DFT results

Crystal & Symmetry & System & Functional & Remark & Result \\
\hline
MgCd2S2Te & P3m1 & at 1.5 GPa & PET-OMAD-S (machine-learned potential) & - & lowest q = 0 optical phonon frequency ν$_{opt}$ (minus sign if imaginary) 32.18 1/cm \\
rhombohedral Hf$_{2}$BTe & R-3m & - & GGA-PBEsol & without LO-TO splitting & highest phonon wavenumber at q = 0 (without LO–TO splitting) 546 1/cm \\
rhombohedral H₆MnNa₃ & R-3 & - & GGA-PBEsol & - & largest on-site spin moment 1.686 μ_B \\
ScPd5Sb & P4/mmm & - & r²SCAN & - & E$_{form}$ -0.72 eV/atom \\
TiAuZn2 & Fm-3m & - & MACE-MPA-0 (machine-learned potential) & - & Hill-averaged shear modulus G$_{H}$ 59.14 GPa; E$_{VRH}$ 152.1 GPa; elastic modulus C$_{11}$ 160.1 GPa; elastic modulus C$_{12}$ 97.63 GPa; elastic modulus C$_{44}$ 90.53 GPa; Voigt-Reuss-Hill Poisson ratio ν$_{VRH}$ 0.286 \\
rhombohedral LuZrN$_{2}$ & R-3m & - & GGA-PBEsol & - & compression modulus 229 GPa \\
MgHfNi4 & F-43m & - & PBEsol+DMFT & - & theoretical electronic band gap 0.00 eV \\
trigonal NbWSiC$_{3}$ & P3m1 & - & HSE & - & elastic modulus C$_{33}$ 448.9 GPa; elastic modulus C$_{44}$ 54.81 GPa; Voigt-Reuss-Hill Poisson ratio ν$_{VRH}$ 0.323; polycrystalline longitudinal sound velocity 6.853 km s⁻¹; polycrystalline shear wave velocity 3.505 km s⁻¹; θ$_{D}$^el 507.0 K \\
YRuCu & Imma & - & PET-OMat-S (machine-learned potential) & - & lowest q = 0 optical phonon frequency ν$_{opt}$ (minus sign if imaginary) 102.7 1/cm \\
scheelite CaWO$_{4}$ & - & at p = 3 GPa & HSE & - & theoretical electronic band gap 5.81 eV \\
hexagonal MgZr$_{3}$ & P6$_{3}$/mmc & - & GGA-PBEsol & - & E$_{form}$ 0.04 eV/atom \\
HfTaWMo & Pmmm & - & GGA-PBEsol & - & volume 17.0 Å³/atom \\
hexagonal YAg$_{2}$Al & P6$_{3}$/mmc & - & GGA-PBEsol & - & E$_{form}$ -0.37 eV/atom \\
A15 Cr3Pt & Pm-3n & - & PET-MAD-S 1.6 (machine-learned potential) & without LO-TO splitting & highest phonon wavenumber at q = 0 (without LO–TO splitting) 232 1/cm \\
trigonal VTe$_{2}$ & P-3m1 & - & r2SCAN+rVV10 & - & average DOS within approximately ±0.2 eV of the Fermi level 0.747 states/eV per atom; average band velocity magnitude at E$_{F}$ 2.427 10⁵ m/s; DOS spin polarization near E$_{F}$ 73.87 %; largest on-site spin moment 1.618 μ_B \\
rhombohedral CdMg$_{6}$S$_{7}$ & R3m & - & PET-MAD-S 1.6+D3(BJ) (machine-learned potential) & - & compression modulus 60 GPa \\